First-principles data

HfSiGe2 (space group P-4m2)
functional: PET-OMAD-S (machine-learned potential)
E$_{f}$: 0.35 eV per atom

PtPdSi$_{2}$ (space group Pmn2$_{1}$)
functional: DFT-PBE
E$_{f}$: -0.58 eV per atom

Ge$_{9}$Si (space group R3m)
functional: DFT (LDA)
E$_{f}$: 0.01 eV per atom

Pt$_{2}$Si (space group Pnma)
functional: SevenNet-l3i5 (machine-learned potential)
E$_{f}$: -0.64 eV per atom
measured: Pt2Si (I4/mmm): formation enthalpy -213.4 kJ/mol